Task: estimate the CCSD(T)//ωB97X-D3(BJ) result for the reaction RuCl(OH)(g) → Ru(OH)(g) + Cl(g) (remark: not checked against measurements).
Answer: bond dissociation energy at 0 K 4.31 eV

Task: estimate the r²SCAN-D4//ωB97X-D3(BJ) result for vapor-phase Pt(C2H4)(CO)2 splitting into neutral Pt(C2H4)(CO) and CO fragments (remark: not checked against measurements).
Answer: bond dissociation energy at 0 K 1.62 eV

Task: estimate the r²SCAN-D4//ωB97X-D3(BJ) result for the gas-phase dissociation MoCl4(NEtMe) → MoCl3(NEtMe) + Cl (remark: not checked against measurements).
Answer: bond dissociation energy at 0 K 2.56 eV

Task: estimate the PBE0-D3(BJ)//ωB97X-D3(BJ) result for the gas-phase dissociation AsH(vinyl) → AsH + C2H3 (remark: not checked against measurements).
Answer: bond dissociation energy at 0 K 3.03 eV